According to TASK, C_Si near the 4H-SiC(11-20)/SiO2 interface (2.0 Å from interface 2 in a-SiO2, coordinated by 1 C and 3 O) (remark: one site in one model; one charge is only metastable; includes a wider rearrangement of the stack; its depth differs with its charge; the same calculation in HSE06 missed its lab check) has a position of the +2/+1 charge transition level relative to the valence-band maximum of 4H-SiC of -1.49 eV.